First-principles data

We ran DFT (r2SCAN) on the Ta₂CN(112̄0) surface [#156] (8.1 Å thin film) and found that its surface energy is 1.6 J/m².
When the (100) surface of SrPdAuSi2 [I-4m2] (8.7 Å film) is calculated with HISS (remark: doubtful: it includes the strain energy of another functional's geometry), the surface energy is 1.0 J/m².
When the TiMo₈(110) surface [#139] (13.3 Å thin film) is calculated with vdW-DF3-opt1 (remark: doubtful: it includes the strain energy of another functional's geometry), the surface energy is 3.1 J/m².
We ran DFT (r2SCAN) on the Mn₂AgAl₃(101) surface [#123] (10.7 Å thin film) and found that its surface energy is 1.5 J/m².